{"formula": "La-doped zinc-blende Ga0.75Sc0.25N (2.08% of cations replaced)", "case": "stress-free, one quasi-random Ga35Sc12LaN48 cell", "xc": "GGA-PBEsol", "remark": "not checked against measurements", "a lattice parameter [Å]": 4.607}
{"formula": "NaCl-type GaN with 8.33% Zn and 8.33% Hf substitution on the cation sublattice", "case": "stress-free, one quasi-random Ga40Zn4Hf4N48 cell", "xc": "r2SCAN+rVV10", "remark": "not checked against measurements", "a lattice parameter [Å]": 4.258}
{"formula": "lutetium-doped wurtzite AlN (33.3% of cation sites)", "case": "(0001) film at +2% biaxial strain, one quasi-random Al32Lu16N48 cell", "xc": "r2SCAN+rVV10", "remark": "not checked against measurements", "a lattice parameter [Å]": 3.378, "lattice constant c [Å]": 4.993}
{"formula": "LiNbO3 (lithium niobium oxide)", "sg": "#161", "case": "LiNbO3-type structure", "xc": "r²SCAN", "unit-cell parameter a [Å]": 5.136, "lattice parameter c [Å]": 13.883, "measured": "a = 5.148, c = 13.863 Å (single crystal, congruent composition)"}
{"formula": "MgO in the B1 (NaCl) phase", "case": "(111) film clamped to the lattice of VN, space group R-3m, pseudocubic axes a ≤ b ≤ c", "xc": "DFT-LDA", "remark": "not checked against measurements", "unit cell parameter a [Å]": 4.099, "lattice constant b [Å]": 4.099, "lattice parameter c [Å]": 4.099, "volume per formula unit [Å³]": 17.20, "largest cell-angle deviation Δθ_max from 90° [deg]": 1.5}
{"formula": "anatase TiO2 with 4 Ta for Ti and 1 Ti vacancy in 12 formula units", "case": "lowest arrangement found, stress-free, space group P1, the ideal anatase cell's axes a ≤ b", "xc": "GGA-PBEsol", "remark": "not checked against measurements", "unit cell parameter a [Å]": 3.834, "lattice constant b [Å]": 3.853, "lattice parameter c [Å]": 9.548, "volume per formula unit [Å³]": 35.27, "largest cell-angle deviation Δθ_max from 90° [deg]": 0.1}
{"formula": "polar orthorhombic (Pca21) Hf0.5Zr0.5O2 with Cr on 18.8% of the cation sites and compensating vacancies on 4.69% of the O sites", "case": "stress-free, one quasi-random Hf13Zr13Cr6O61 cell", "xc": "r²SCAN", "remark": "not checked against measurements", "a lattice parameter [Å]": 5.210, "b [Å]": 5.034, "lattice constant c [Å]": 5.061}
{"formula": "SrTiO3 in its perovskite form", "case": "(111) film at -3% biaxial strain, space group C2/m, pseudocubic axes a ≤ b ≤ c", "xc": "r2SCAN+rVV10", "remark": "not checked against measurements", "unit cell parameter a [Å]": 3.836, "lattice constant b [Å]": 3.851, "lattice parameter c [Å]": 3.851, "volume per formula unit [Å³]": 56.79, "mean bridging-anion bond angle between neighbouring octahedra [deg]": 170.2, "largest cell-angle deviation Δθ_max from 90° [deg]": 2.1}
{"formula": "scandium-doped wurtzite AlN (27.1% of cation sites)", "case": "stress-free, one quasi-random Al35Sc13N48 cell", "xc": "GGA-PBEsol", "a lattice parameter [Å]": 3.235, "lattice constant c [Å]": 4.997}
{"formula": "polar Pca2₁ phase of HfO2 with 75 cat.% Zr", "case": "stress-free, one quasi-random Zr24Hf8O64 cell", "xc": "DFT-LDA", "a lattice parameter [Å]": 5.206, "b [Å]": 5.007, "lattice constant c [Å]": 5.022}
{"formula": "Ca,Nb-codoped polar orthorhombic HfO2 (Pca2₁) with 3.12% Ca and 6.25% Nb on the cation sites", "case": "stress-free, one quasi-random Hf29Nb2CaO64 cell", "xc": "GGA-PBEsol", "remark": "not checked against measurements", "a lattice parameter [Å]": 5.231, "b [Å]": 5.016, "lattice constant c [Å]": 5.044}
{"formula": "NaCl-type TeY", "xc": "r²SCAN", "remark": "without dispersion, so weakly bound layers or chains may lie too far apart; the lattice has imaginary phonons at 295 K in one or more functionals", "unit-cell parameter a [Å]": 6.166, "measured": "a = 6.098 Å (NaCl type, 298 K)"}